Calculated properties

## LaAuOS (P2_1)
r²SCAN results
electrons per atom (filled shells, O 2p): 4.7
band centre from the valence band top (filled shells, O 2p): -3.06 eV
electrons per atom (filled shells, S 3p): 4.7
band centre from the valence band top (filled shells, S 3p): -2.49 eV

## Sc3MgGa2 (P-3m1)
r²SCAN results
field gradient Vzz (Mg): -0.22 ×10²¹ V/m²
field gradient's asymmetry (Mg): 0.00
quadrupole coupling size (Mg): 1.06 MHz
highest NQR line (Mg): 0.317 MHz

## K2Tl2PbCl6 (C2/m)
r²SCAN shifted to the HSE06 gap + spin-orbit coupling results
onset of direct absorption at 1 per μm: 3.72 eV
calculated onset above band gap: 0.11 eV
onset of direct absorption at 10 per μm: 3.84 eV
direct absorption at 589 nm: 0.00 per μm
efficiency of an ideal solar cell 0.5 μm thick by direct absorption: 0.5 %

## Fe4Pd15Ag (P4/mmm)
r²SCAN results
mean Bader charge (Fe): 0.85 e
mean Bader charge (Pd): -0.24 e
mean Bader charge (Ag): 0.13 e

## K5NpS6 (C2/m)
r²SCAN+rVV10 results
distance to the next valence band: 0.02 eV

## Sc2Ir3In (P-3m1)
r²SCAN results
interband ε2 (0.5 eV): 84
interband ε2 (0.75 eV): 70
interband ε2 (1 eV): 59
interband ε2 (1.25 eV): 45
interband ε2 (1.5 eV): 34
interband ε2 (2 eV): 17

## monoclinic YbNbO4
r²SCAN results
electron mass (at 6° from c): 21 m_e

## SrGa4Al3 (P4/mmm)
r²SCAN results
permittivity at 633 nm (ε1): -6.5
permittivity at 633 nm (ε2): 25

## La2Ir3AgSb4 (P-4m2)
r²SCAN results
plasma frequency: 3.70 eV
rms Fermi velocity: 5.21 ×10⁵ m/s
resistivity times mean free path: 19.7 ×10⁻¹⁶ Ω m²
lowest plasma frequency: 2.11 eV
highest plasma frequency: 4.28 eV
resistivity times mean free path along best axis: 14.9 ×10⁻¹⁶ Ω m²

## Pt5AuZn2 (Pbam)
r²SCAN results
states at the Fermi level: 0.77 per eV per atom

## Sc8C3OSe4 (R-3m)
r²SCAN results
mean Bader basin volume (Sc): 10.2 Å³
mean Bader basin volume (C): 18.6 Å³
mean Bader basin volume (O): 15.0 Å³
mean Bader basin volume (Se): 26.0 Å³

## KMgAsO4·6H2O (Pmn21)
r²SCAN + spin-orbit coupling results
valence spin splitting: 2 meV
conduction spin splitting: 0.00 meV